Compound; Case; Method; Remark; Total ionisation cross section σ_ion for 70 eV electrons [Å²]; Total ionisation cross section σ_ion for 100 eV electrons [Å²]; Total ionisation cross section σ_ion for 200 eV electrons [Å²]; Total ionisation cross section σ_ion for 500 eV electrons [Å²]; Total ionisation cross section σ_ion for 1000 eV electrons [Å²]
gaseous VCl3I; name: trichloroiodovanadium; binary-encounter-Bethe (BEB) theory on G0W0 levels//ωB97X-D3(BJ); not checked against measurements; 18.5; 17.7; 13.7; 7.90; 4.75